First-principles data

| Crystal | System | Theory | Remark | Initial-state chemical shift of the O 1s binding energy from its mean in the defect-free film [eV] | ΔE_B(O 1s, initial state) with respect to the same site in the defect-free cell [eV] |
|---|---|---|---|---|---|
| a-InGaZnO4 at a low density of 4.75 g/cm³ | O atom (bonded to 2 In and 2 Zn; to 2 In, 1 Ga and 1 Zn without the defect; 2.18 Å from the defect) at an O vacancy holding one H (charge -1; as H on metal; the missing O was bonded to 1 In, 1 Ga and 2 Zn; nearest metals Zn at 1.7 Å, Ga at 2.0 Å, Zn at 2.3 Å, In at 2.5 Å and Zn at 3.2 Å) | r²SCAN | not checked against measurements; a learned potential made the glass; it may ionize in a larger cell; metals trap two of the electrons, and in HSE06 such forms are almost never as stable as charge +1; without the cell's charged background, about 0.2 eV higher per unit of positive charge; with the core hole its sign may differ | -0.56 | -0.31 |